Simulation summary

Calculations on the gas-phase dissociative ionization e⁻ + SnMe2 → SnMe⁺ + CH3 + 2 e⁻ with B2GP-PLYP-D3(BJ)//ωB97X-D3(BJ) (remark: not checked against measurements) yield a thermochemical threshold energy at 0 K of 9.04 eV. With r²SCAN-D4//ωB97X-D3(BJ), we obtain for the gas-phase dissociative ionization e⁻ + nPrCOOH → CH2C(O)OH + C2H5⁺ + 2 e⁻ (parent molecule: butyric acid) a thermochemical threshold energy at 0 K of 11.49 eV. Calculations on bond scission in CH₂NH₂* yielding CHNH₂* + H* on Si-terminated TiSi(210) (axes chosen so that b < c < a) with rev-vdW-DF2 (remark: not checked against measurements) yield a reaction energy (each species adsorbed separately) of -0.16 eV. With ωB97M-V//ωB97X-D3(BJ), we obtain for the gas-phase reaction Si(CH3)2(N(CH3)2)2 + Si(OH)2(OSiH3)2 → Si(CH3)2(N(CH3)2)(OSi(OH)(OSiH3)2) + HN(CH3)2 (second reactant: a molecular model of a geminal silanol; surface modeled: silica) (remark: not checked against measurements; part of the path wasn't followed, so the barrier may be higher) an activation enthalpy at 298 K (from separated reactants, singlet path) of 17.8 kJ/mol. With r²SCAN+rVV10, we obtain for the etch reaction NiCl2(s) + 2 Hdmae(g) → Ni(dmae)2(g) + 2 HCl(g) (dmae = 2-dimethylaminoethoxide) of bulk NiCl2 (R-3m) (remark: another spin state is close in energy) an overall reaction energy per atom removed of 2.20 eV. With harmonic transition-state theory on RPBE//rev-vdW-DF2, we obtain for the reaction CH2CC* → CHCC* + H* on Al/Rh-terminated RhAl(110) a log10 of the forward rate constant in s⁻¹ (200 °C) of 1.1, a log10 of the forward rate constant in s⁻¹ (300 °C) of 3.1, a log10 of the forward rate constant in s⁻¹ (400 °C) of 4.6 and a log10 of the backward rate constant in s⁻¹ (300 °C, per site at unit coverages) of 6.7. With PBEsol on rescaled r²SCAN geometries, we obtain for a freestanding [100]-oriented nanowire, 0.43 nm in diameter, of CuAl₂ (No. 140) (6-atom Al₄Cu₂ repeat unit, axial transport at 300 K) (remark: not checked against measurements; partly reconstructed from the ideal cut) a ballistic conductance (Fermi level shifted by -0.2 eV) of 3.83 G₀, a ballistic conductance (Fermi level shifted by -0.1 eV) of 2.97 G₀, a ballistic conductance (Fermi level shifted by +0.1 eV) of 2.00 G₀ and a ballistic conductance (Fermi level shifted by +0.2 eV) of 2.00 G₀. With harmonic transition-state theory on r²SCAN+rVV10//rev-vdW-DF2, we obtain for loss of one Cl from SiCl₃OC(CH₃)(CHC(CH₃)(O))* to form SiCl₂OC(CH₃)(CHC(CH₃)(O))* and Cl* on mixed Ni/Si-terminated NiSi(111) (remark: the same calculation in rev-vdW-DF2 missed its lab check on barriers; the saddle is mainly another motion than the bond's breaking) a log10 of the reaction probability per collision from the gas (300 °C) of 0.0. With rev-vdW-DF2, we obtain for Br adatom on clean Rh(111) (surface coverage 1.01 /nm²) a shortest bond from adsorbate Br to surface Rh of 2.54 Å. With r²SCAN, we obtain for a Ga atom (bonded to 4 O; 3.83 Å from the defect) at an O vacancy (charge +2; the missing O was bonded to 3 Ga; nearest metals Ga at 2.0 Å, Ga at 2.1 Å, Ga at 2.5 Å, In at 3.0 Å and Ga at 3.3 Å) in a-In-Ga-O (cation ratio In:Ga = 1:5) (remark: such values missed their lab check; a learned potential made the glass) a quadrupole coupling C_Q of ⁷¹Ga of 17.7 MHz and a field-gradient asymmetry η of 0.09. Calculations on gaseous SiCl(NHMe) (name: chloro(methylamido)silicon) with binary-encounter-Bethe (BEB) theory on Hartree-Fock orbitals with an ωB97M-V threshold (remark: not checked against measurements) yield a total electron-impact ionization cross section at 10 eV of 0.138 Å², a total electron-impact ionization cross section at 12 eV of 0.673 Å², a total electron-impact ionization cross section at 15 eV of 2.00 Å², a total electron-impact ionization cross section at 20 eV of 4.56 Å², a total electron-impact ionization cross section at 30 eV of 8.13 Å² and a total electron-impact ionization cross section at 50 eV of 10.9 Å². Calculations on an O atom (bonded to 1 In and 3 Zn; 2.60 Å from the defect) at interstitial H (charge -1; as a hydroxyl; nearest metals Zn at 2.3 Å, Zn at 2.3 Å, In at 2.5 Å, Zn at 2.6 Å and Zn at 2.6 Å) in a-In-Zn-O (cation ratio In:Zn = 1:5) with r²SCAN (remark: such values missed their lab check; a learned potential made the glass; it may ionize in a larger cell; metals trap two of the electrons, and in HSE06 such forms are almost never as stable as charge +1; includes a lasting rearrangement of the glass; the sign means little, as η is near 1) yield a quadrupole coupling C_Q of ¹⁷O of -2.71 MHz and a field-gradient asymmetry η of 0.92. Calculations on the I⁺ + Se + 2e⁻ channel in the electron ionization of gas-phase SeI with B2GP-PLYP-D3(BJ)//ωB97X-D3(BJ) (remark: not checked against measurements) yield a thermochemical threshold energy at 0 K of 12.20 eV. Calculations on antipolar orthorhombic (Pbca) HfO2 with uncompensated vacancies on 3.12% of the O sites (stress-free, Hf32O62 cell) with GGA-PBEsol (remark: not checked against measurements) yield a shortest edge of the pseudocubic cell of 4.988 Å, a middle edge of the pseudocubic cell of 5.026 Å and a longest edge of the pseudocubic cell of 5.219 Å. Calculations on O_i defect in amorphous Ga-Zn oxide, cation ratio Ga:Zn = 2:1 (site with a peroxide local minimum at q = 0, O–cation distances 1.85 Å (Ga) and 1.97 Å (Ga) at one end, 2.03 Å (Zn) and 2.13 Å (Ga) at the other, E_F = E_VBM + E_g, w.r.t. ½O₂) with HISS (remark: a learned potential made the glass; not checked against measurements, and a related check on crystals missed; one site in one model) yield a formation energy (charge 0) of 1.02 eV and a formation energy (charge -2) of -2.67 eV. With B2GP-PLYP-D3(BJ)//ωB97X-D3(BJ), we obtain for the gas-phase dissociative ionization e⁻ + S2F10 → SF5⁺ + SF5 + 2 e⁻ (parent molecule: disulfur decafluoride) (remark: not checked against measurements) a thermochemical threshold energy at 0 K of 11.20 eV. With transition-state theory on r²SCAN-D4//PBE0-D3(BJ), we obtain for the gas-phase reaction Ni(MeCp)2 + H2O → Ni(MeCp)(OH) + MeCpH (remark: not checked against measurements; the saddle lies below the separated products; the barrier from the reactants' complex may be much higher) a log10 of the rate per molecule in s⁻¹ under 100 Pa of the co-reactant (200 °C) of -7.5, a log10 of the rate per molecule in s⁻¹ under 100 Pa of the co-reactant (300 °C) of -5.7 and a log10 of the rate per molecule in s⁻¹ under 100 Pa of the co-reactant (400 °C) of -4.5. Calculations on Sn solute atom at an Re lattice site near the I2 SF on (0001) of Re (No. 194) with PBEsol on r²SCAN geometries (remark: not checked against measurements; the reference site may not be converged) yield a segregation energy (on the site nearest the fault plane, negative if bound) of -0.030 eV and a segregation energy (on the lowest site near the fault, negative if bound) of -0.086 eV. Calculations on one triplet O2 molecule in a-SiCN:H with 39 at.% H (modeled as Si₃₆N₂₂C₂₈H₅₄) with r²SCAN+rVV10 (remark: not checked against measurements; the glass is a bond-switching model; the search can miss sites where the gas takes an electron or reacts) yield a barrier to permeation (highest point of the easiest path through the glass, relative to the free gas, median over 5 cells) of 0.22 eV, a barrier to permeation with zero-point energy (highest point of the easiest path through the glass, relative to the free gas, median over 5 cells) of 0.25 eV, a barrier to diffusion (highest point of the easiest path through the glass, relative to the lowest site, median over 5 cells) of 0.43 eV and a barrier to diffusion with zero-point energy (highest point of the easiest path through the glass, relative to the lowest site, median over 5 cells) of 0.44 eV. Calculations on the Sn(Hf) defect in m-HfO₂ (total spin moment of 0 μB in the 0 charge state and 1 μB in the -1 charge state) with DD-r²SCAN (remark: one charge is never the lowest (negative U); the host also self-traps holes; such values missed their lab check) yield an emission width at 0 K (hole capture at charge -1) of 0.64 eV. With LC-ωPBE-D3(BJ)/SMD//B3LYP-D4, we obtain for the aqueous cleavage of the In-As bond of In(OH)2(H2O)-AsH2 (a cluster model of InAs) by water (3 further explicit waters, in pure water, hydrolysis) (remark: this method missed its lab check; includes the metal's uptake of water; the metal may hold too few waters) a Gibbs energy of the reactant complex relative to the separated reactants (25 °C) of 2.8 kJ/mol, a Gibbs energy of the first transition state relative to the separated reactants (H transfer, 25 °C) of 79.5 kJ/mol, a Gibbs energy of the intermediate relative to the separated reactants (with the bond whole and no new group other than water on the metal, 25 °C) of 30.6 kJ/mol, a Gibbs energy of the second transition state relative to the separated reactants (In-As breaks, 25 °C) of 45.9 kJ/mol and a Gibbs energy of the product complex relative to the separated reactants (25 °C) of 37.8 kJ/mol. With ωB97M-V/SMD//B3LYP-D4 with no outer waters, we obtain for [In(NH₃)₆]³⁺(aq) (octahedral, spin multiplicity 1) a HOMO energy of -11.334 eV, a LUMO energy (may be a diffuse state) of 0.070 eV, a continuum solvation energy of -1741.6 kJ/mol and a dipole moment (about the center of mass) of 0.01 D. Calculations on (Mg, Ti)-codoped w-Al₀.₆₇Sc₀.₃₃N with Mg on 2.08% and Ti on 2.08% of cation sites (zero pressure, one Al₃₀Sc₁₆TiMgN₄₈ SQS) with r²SCAN yield a static permittivity perpendicular to c (at fixed strain) of 9.62 and a static permittivity along c (at fixed strain) of 13.37. Calculations on SiMe3(NMe2) adsorbed on bare rutile SnO2(110) (coverage 0.78 per nm², intact) with r²SCAN+rVV10 (remark: at best metastable, as a reacted form is lower in r2SCAN+rVV10) yield a shortest bond from adsorbate N to surface Sn of 2.47 Å, a largest change in Si-N bond length on adsorption of 0.122 Å, a largest change in C-N bond length on adsorption of 0.046 Å and a largest change in Si-C bond length on adsorption of -0.019 Å.